Computed values

[HSE06 hybrid DFT] alpha-silver gallate, hydrogen atom occupying an oxygen lattice site, 1 in 14 (remark: doubtful: it includes the strain energy of another functional's geometry): substitution energy = 4.14 eV
[DFT (PBEsol)] TaGe2 (tantalum digermanide) (P3212), bismuth atom occupying a germanium lattice site, 1 in 18: substitution energy = 2.13 eV
[WC] chalcopyrite ZnSnAs2 (I-42d), Mn substituting for Zn, 1 in 8 (remark: doubtful: it includes the strain energy of another functional's geometry): substitution energy = 0.76 eV
[MACE-MPA-0 (machine-learned potential)] chalcopyrite magnesium silicon diphosphide, rhenium atom occupying a magnesium lattice site, 1 in 16: substitution energy = 2.56 eV
[HSE06 hybrid DFT] In5Al2P7 (P1), gallium atom occupying an indium lattice site (site 3 of 5), 1 in 10: substitution energy = -0.32 eV
[r2SCAN+D3(BJ)-ATM] rutile tin(IV) oxide (P42/mnm), silicon atom occupying an oxygen lattice site, 1 in 16: substitution energy = 6.97 eV
[DFT-LDA] Ga4P3Sb (P1), tellurium atom occupying an antimony lattice site, 1 in 4 (remark: doubtful: it includes the strain energy of another functional's geometry): substitution energy = 0.39 eV
[DFT (PBEsol)] Zr5Ga3O (P63/mcm), Sn substituting for Zr (17-fold site), 1 in 20: substitution energy = 1.59 eV
[MACE-MPA-0 (machine-learned potential)] TaIr3Al2 (P4/mmm), indium atom occupying an aluminum lattice site, 1 in 8: substitution energy = 2.50 eV
[r2SCAN meta-GGA] Pd2Au7CuSn6 (Pm), silver atom occupying a gold lattice site (site 6 of 7), 1 in 14: substitution energy = 0.07 eV
[HSE06 hybrid DFT] NbAu2 (P6/mmm), Y substituting for Nb, 1 in 9 (remark: doubtful): substitution energy = -1.94 eV
[MS0] SrCa3Mg (Pm-3m), indium atom occupying a magnesium lattice site, 1 in 6 (remark: doubtful: it includes the strain energy of another functional's geometry): substitution energy = -1.15 eV